Computed values

When N2 adsorbed on Ru(0001) precovered with 5.9 Cl per nm² (1.02 nm² cell) is calculated with rev-vdW-DF2, the net Bader charge on the adsorbate is -0.20 e, the work function change on adsorption is 0.14 eV and the highest harmonic wavenumber of the adsorbate is 2145 cm-1.

We ran hybrid DFT (HSE06) on the silicon-titanium pair (Si_Hf–Ti_Hf) in HfSiO4 (hafnium silicate) [I41/amd] (charge +1, spin 1/2, about C1 symmetry, nucleus: Si with 5 O at 1.72 to 1.85 Å and 1 Si at 2.53 Å, part of the defect, 3.05 Å from the atom with the most spin) (remark: the isotropic part lacks core polarization) and found that its isotropic ²⁹Si hyperfine coupling a is 1.79 MHz and its axial ²⁹Si hyperfine coupling b (A∥ = a + 2b) is -0.42 MHz.

We ran hybrid DFT (HSE06) on the carbon-fluorine pair (C_O–F_O) in HfO2 (hafnium oxide) [Pca21] (charge +2, spin 1/2, on the O site with 3 Hf at a mean 2.10 Å and the O site with 3 Hf at a mean 2.10 Å, about C1 symmetry, nucleus: O with 1 C at 1.43 Å and 2 Hf at 2.06 to 2.19 Å, 1.43 Å from the atom with the most spin) (remark: the electron may be partly the host's own) and found that its principal ¹⁷O hyperfine value (smallest in size) is 5.23 MHz, its principal ¹⁷O hyperfine value (middle in size) is 6.67 MHz, its principal ¹⁷O hyperfine value (largest in size) is -63.3 MHz and its core-polarization part of the isotropic ¹⁷O hyperfine coupling is 18.4 MHz.

We ran LAK on r2SCAN geometries on an In atom (bonded to 6 O at 2.12 to 2.32 Å) in non-crystalline In–Ga–Zn oxide with [In]:[Ga]:[Zn] = 2:1:3 (pristine, quenched model 7) (remark: such values missed their lab check, which had only other elements; a learned potential made the glass) and found that its quadrupole coupling C_Q of ¹¹⁵In is 81 MHz.

When the NV center (N_C–V_C) in C (carbon) [Fd-3m] (charge 0, spin 1/2, about Cs symmetry, nucleus: C with 4 C at 1.53 to 1.55 Å, 4.41 Å from the atom with the most spin) is calculated with r2SCAN on HSE06 geometries (remark: may be spin-contaminated; in a test radical the isotropic part was over 25% off the all-electron value), the isotropic ¹³C hyperfine coupling a is -29.8 MHz and the axial ¹³C hyperfine coupling b (A∥ = a + 2b) is -4.32 MHz.

When a surface Ti atom (bonded to 5 N, and to Br of the adsorbate; level with the adsorbate-free surface's top heavy atom; one of 4 alike) beside intact adsorbed TiBr4 on bare TiN(100) (coverage 0.86 per nm²) is calculated with PBEsol ΔSCF on r2SCAN+rVV10 geometries (remark: its lab check passed, but had no case like this; its calibration, in a metal, may not carry over), the core-level Ti 2p3/2 binding energy (from the Fermi level, calibrated to one measured line) is 454.86 eV.

When Be-doped BP (F-43m, 6.25% of B sites substituted, 2.7×10²¹ cm⁻³) (periodic charge-neutral doping, pristine r2SCAN lattice constants, SOC not included) is calculated with DFT (r2SCAN) (remark: the same calculation in HSE06 missed its lab check), the calculated change in the band gap on doping (between the host-like band edges) is -0.090 eV.

We ran LC-ωPBE-D3(BJ)/SMD//B3LYP-D4 on the aqueous cleavage of the Si-O bond of Si(OSi(OH)3)2(OH)-OSi(OH)3 (a cluster model of SiO2) by H3PO4 (3 further explicit waters, etchant at 1 mol/L, associative path) (remark: this method missed its lab check) and found that its Gibbs energy of the reactant complex relative to the separated reactants (25 °C) is 1.1 kJ/mol, its Gibbs energy of the first transition state relative to the separated reactants (Si-O forms, 25 °C) is 66.8 kJ/mol, its Gibbs energy of the first intermediate relative to the separated reactants (adduct, 25 °C) is 57.7 kJ/mol, its Gibbs energy of the second transition state relative to the separated reactants (H transfer, 25 °C) is 60.3 kJ/mol, its Gibbs energy of the second intermediate relative to the separated reactants (adduct, 25 °C) is 55.0 kJ/mol and its Gibbs energy of the third transition state relative to the separated reactants (Si-O breaks, 25 °C) is 58.7 kJ/mol.

We ran RPBE on HfC (hafnium carbide) [Fm-3m] (under uniaxial tension along [100], all other stress components relaxed) (remark: past the first instability in r2SCAN) and found that its true tensile stress (at 25% tensile strain) is 29.2 GPa.

We ran LC-ωPBE-D3(BJ)/SMD//B3LYP-D4 on scission of the Sn-O linkage in Sn(OH)3-OIn(OH)2(H2O), a cluster model for an oxide containing In, Ga, Zn or Sn such as IGZO or ITO, by HCl in water (pathway with the new ligand coordinating to the metal first, 3 additional explicit waters, preformed etchant complex at 1 mol/L) (remark: this method missed its lab check; includes the metal's uptake of water; the metal may hold too few waters; forms with a further bridge, which can be much lower, were left out) and found that its Gibbs energy of the second transition state relative to the separated reactants (Sn-O breaks, 25 °C) is -91.4 kJ/mol and its Gibbs energy of the product complex relative to the separated reactants (25 °C) is -110.3 kJ/mol.

When carbon substituting for oxygen near the interface of amorphous HfO2 on amorphous InGaZn4O7 (depth in a-InGaZn4O7 = 6.2 Å, relative to interface 1) is calculated with DFT (r2SCAN) (remark: one site in one model; a metastable level in HSE06; the glass itself may hold the carrier; includes a wider rearrangement of the stack; an unsure charge correction; the same calculation in HSE06 missed its lab check), the transition level above valence band of amorphous InGaZn4O7 (+5/+4) is 0.21 eV.

When the oxygen-vacancy pair (O_i–V_Ta) in Ta2Si (ditantalum silicide) [I4/mcm] is calculated with LAK + defect scattering theory (remark: not checked against measurements; spin-orbit coupling would change it), the residual resistivity in the dilute limit (averaged over directions) is 63.6 μΩ cm per at.%.

When a lithium atom occupying a ruthenium lattice site (Li_Ru) in Al3 Ru2 [I4/mmm] (rich limits from the elemental reference phases or the onset of spontaneous vacancy formation, neglecting secondary compound phases) is calculated with RPBE on r2SCAN geometries (remark: not checked against measurements), the solution energy (Ru-rich, Li from bulk Li) is 1.41 eV and the solution energy (Al-rich, Li from bulk Li) is -0.27 eV.

We ran PBE0-D3(BJ) on r2SCAN+rVV10 geometries on the reaction Sn-O + H2O → Sn-OH + H-O of one molecule with one Sn-O bond in amorphous ZnSnO3 (at one 2.02 Å bond picked for a low transition state, with the attacked Sn bonded to 5 O, and the leaving O to 1 Zn and 2 Sn at angles of 117° and 141° to the bond) (remark: the same calculation in r2SCAN+rVV10 missed its lab check on reaction energies; a learned potential made the glass; other bonds change too; the search is unsure in glasses with a metal; the energy may include a settling of the glass) and found that its reaction energy (from the free gas and the empty glass, negative if favourable) is -0.04 eV.

When gaseous Mo(allyl) (name: (allyl)molybdenum) is calculated with binary-encounter-Bethe (BEB) theory on G0W0 levels//ωB97X-D3(BJ) (remark: not checked against measurements), the total electron-impact ionization cross section at 8 eV is 0.650 Å², the total electron-impact ionization cross section at 10 eV is 2.11 Å², the total electron-impact ionization cross section at 12 eV is 3.77 Å², the total electron-impact ionization cross section at 15 eV is 6.25 Å², the total electron-impact ionization cross section at 20 eV is 9.85 Å² and the total electron-impact ionization cross section at 30 eV is 14.2 Å².

When an ordered monolayer of the thiol C12H23F3S (R-SH → RS* + ½ H2, R = 12,12,12-trifluorododecyl) on bare (111)-oriented platinum surface (coverage 5 molecules nm⁻², 1 per surface cell) is calculated with rev-vdW-DF2 (remark: this kind of calculation missed its lab check; such changes were mostly too negative), the change in work function on coating is -0.59 eV.